{"formula": "Al₂V", "sg": "I4₁/amd, No. 141", "xc": "DFT-r2SCAN", "net magnetic moment μ [Bohr magnetons per atom]": 0.00}